Calculated properties

wurtzite AlN (space group P63mc), interstitial Au, charge +1, no free-carrier scattering, 1e20 defects/cm³, 300 K, relaxation-time approximation / r2SCAN + T-matrix and Boltzmann transport (remark: this method missed its lab check on dopants that give free carriers; the defect's scattering is probably a little low; rough, as an atom is too loosely held to be harmonic) / frequency below which phonons carry 50% of the heat: 6.1 THz / phonon mean-free-path threshold below which 50% of heat conduction occurs: 50 nm
β-Si3N4 (space group P63/m), Cd on Si's site, charge -2, no free-carrier scattering, 1e20 defects/cm³, 300 K, relaxation-time approximation / HSE06 (partly with r2SCAN force constants) + T-matrix and Boltzmann transport (remark: the same calculation in r2SCAN missed its lab check on dopants that give free carriers; the defect's scattering is probably a little low; this method makes the pure crystal's conductivity far too high) / frequency below which phonons carry 50% of the heat: 4.5 THz / phonon mean-free-path threshold below which 50% of heat conduction occurs: 50 nm
zinc-blende BP, La_B, charge +1, 1 unpaired electron, La relaxed off the site, no free-carrier scattering, 1e20 defects/cm³, 300 K, relaxation-time approximation / HSE06 (partly with r2SCAN force constants) + T-matrix and Boltzmann transport (remark: the same calculation in r2SCAN missed its lab check on dopants that give free carriers; leaves out scattering by the defect's spin or reorientation; rough, as its electronic state depends on the k-points) / frequency below which phonons carry 50% of the heat: 6.6 THz / phonon mean-free-path threshold below which 50% of heat conduction occurs: 56 nm
Se1 Zn1, N_Se, charge -1, no free-carrier scattering, 1e20 defects/cm³, 300 K, relaxation-time approximation / PBEsol (partly with r2SCAN force constants) + T-matrix and Boltzmann transport (remark: the same calculation in r2SCAN missed its lab check on dopants that give free carriers; the defect's scattering is probably a little low) / frequency below which phonons carry 50% of the heat: 1.1 THz / phonon mean-free-path threshold below which 50% of heat conduction occurs: 210 nm